Computed values

| Crystal | Symmetry | Method | Formation energy [eV/atom] |
|---|---|---|---|
| ScIn3O6 | P-3m1 | MACE-MPA-0 (machine-learned potential) | -2.11 |